DFT results

formula & system & theory & remark & result \\
\hline
monoclinic hafnium dioxide & point defect P_O, O site with Hf coordination number 3 and average bond distance 2.08 Å, supercell moment 1 μB for charge +6, 0 μB for charge +5, metastable atomic arrangement for charge +5 & HSE06 & it has rearranged away from the named sites; one charge is never the lowest (negative U); an unsure charge correction; one vibration describes it poorly; such values missed their lab check & mean number of phonons emitted (Huang–Rhys factor) on relaxing in charge state +6 from the charge +5 geometry 49; effective phonon energy ħΩ in charge state +6, along the +6/+5 configuration coordinate 40 meV; mean number of phonons emitted (Huang–Rhys factor) on relaxing in charge state +5 from the charge +6 geometry 72; effective phonon energy ħΩ in charge state +5, along the +6/+5 configuration coordinate 28 meV; PL FWHM (0 K, electron capture, initial charge +6) 0.44 eV \\
low quartz (silicon dioxide) & point defect Se_O, total spin moment of 2 μB in the +2 charge state and 1 μB in the +1 charge state, with a metastable structure in the +2 charge state & DD-r2SCAN & one vibration describes it poorly; such values missed their lab check & mean number of phonons emitted (Huang–Rhys factor) on relaxing in charge state +2 from the charge +1 geometry 46; effective phonon energy ħΩ in charge state +2, along the +2/+1 configuration coordinate 54 meV; mean number of phonons emitted (Huang–Rhys factor) on relaxing in charge state +1 from the charge +2 geometry 44; effective phonon energy ħΩ in charge state +1, along the +2/+1 configuration coordinate 34 meV \\